First-principles data

rutile TiO2 (space group P42/mnm), Mo on Ti's site, charge +1, spin 1/2, about Cs symmetry, nucleus: Mo with 6 O at 1.79 to 2.09 Å, part of the defect and with the most spin
functional: hybrid DFT (HSE06)
remark: not checked against measurements; its structure isn't quite that of the measured centre
⁹⁵Mo quadrupolar coupling constant CQ: -5.74 MHz
EFG asymmetry parameter η: 0.42

c-diindium trioxide, defect pair of a N substitutional on O and a Mo substitutional on In (N_{O}–Mo_{In}), charge +1, spin 1/2, on the In site with 6 O at a mean 2.19 Å, about C1 symmetry, nucleus: Mo with 1 N at 1.76 Å and 5 O at 1.99 to 2.21 Å, part of the defect and with the most spin
functional: r2SCAN on HSE06 geometries
remark: not checked against measurements
⁹⁵Mo quadrupolar coupling constant CQ: -2.38 MHz

wurtzite aluminium nitride (space group No. 186), Mo substitutional on Al (Mo_{Al}), charge -1, spin 2, about C1 symmetry, nucleus: Mo with 4 N at 2.11 to 2.18 Å, part of the defect and with the most spin
functional: hybrid DFT (HSE06)
remark: not checked against measurements
⁹⁵Mo quadrupolar coupling constant CQ: -11.7 MHz
EFG asymmetry parameter η: 0.03

corundum (aluminum(III) oxide), interstitial Mo atom (Mo_{i}), charge +2, spin 1, about S6 symmetry, nucleus: Mo with 6 O at 2.07 Å and 2 Al at 2.30 Å, part of the defect and with the most spin
functional: hybrid DFT (HSE06)
remark: not checked against measurements
⁹⁵Mo quadrupolar coupling constant CQ: 0.84 MHz
EFG asymmetry parameter η: 0.00